Computed values

At the r2SCAN on RPBE geometries level, interstitial B at the 1/2⟨110⟩ edge dislocation in Ni (Fm-3m) (Burgers vector 1/2⟨110⟩, line along ⟨112⟩, glide plane (111), one defect per 8.7 Å of line) (remark: this method missed its lab check) shows a dislocation binding energy Eb (Eb > 0 means attraction) of 0.92 eV. According to HSE06 on r2SCAN geometries, Ni on In's site at the In core of the Lomer edge dislocation in InP (F-43m) (Burgers vector 1/2⟨110⟩, line along ⟨110⟩, glide plane (001), core structure: 5/7 ring, one defect per 16.7 Å of line) (remark: the same calculation in r2SCAN missed its lab check in Si; may be much too strong, as the cell's other dislocations add to the shear; the crystal between the cell's cores is strongly sheared) has a dislocation binding energy of the defect with charge 0, positive if attractive of 0.90 eV.